First-principles data

Crystal, Symmetry, System, Functional, Remark, Result
clean NiO(100), -, "etch step CH2F2(g) → CH2F (on 1 Ni and 1 O) + F (on 1 Ni) (CH2F2 breaking its C-F bond), 1.38 nm² surface cell", r²SCAN+rVV10, not checked against measurements; a lower path may exist; no Hubbard U, "intrinsic activation energy (relative to the adsorbed reactant) 2.21 eV; E_TS − E_separated reactants 1.71 eV; backward reaction barrier 2.10 eV; effective barrier, defined as the largest rise from any state to a later state 2.21 eV"
monoclinic HfO2, P21/c, "In on Hf's site next to Ti on Hf's site, charge 0, spin 1/2, about C1 symmetry, nucleus: Hf with 7 O at 2.04 to 2.21 Å, 2.21 Å from the atom with the most spin", PBEsol on HSE06 geometries, "a lower, rearranged state exists", atomic spin population (Voronoi partitioning) -0.010 electrons
amorphous Ga-Zn oxide (Ga:Zn = 1:2), -, "O atom (bonded to 4 Zn; 3.28 Å from the defect) at an O vacancy holding one H (charge -1; as H on metal; the missing O was bonded to 1 Ga and 2 Zn; nearest metals Zn at 1.5 Å, Ga at 1.6 Å, Zn at 1.9 Å, Ga at 3.2 Å and Zn at 3.2 Å)", HSE06 on r²SCAN geometries, "such values missed their lab check; a learned potential made the glass; metals trap two of the electrons, and in HSE06 such forms are almost never as stable as charge +1", NQCC C_Q for ¹⁷O 1.04 MHz
pristine α-Al₂O₃(1-102), -, "etch step CH3Cl(g) → CH3 (on 1 O) + Cl (on 1 Al) (CH3Cl breaking its C-Cl bond), 1.22 nm² surface cell", rev-vdW-DF2//r²SCAN+rVV10, not checked against measurements, ΔE_ads prior to reaction (< 0 when bound) -0.71 eV; E(product) − E(separated reactants) -1.07 eV